First-principles data

Calculations on a (10-10) slab of Cd1 Mg1 Se3 Zn1 in P63mc (7.2 Å film) with DFT-LDA yield an electron affinity χ of 4.23 eV.
Calculations on Ba1 Ca1 N1 Sb1 Zn1 in P21/m with MACE-MPA-0 (machine-learned potential) yield a volume of 25.4 Å^3/atom.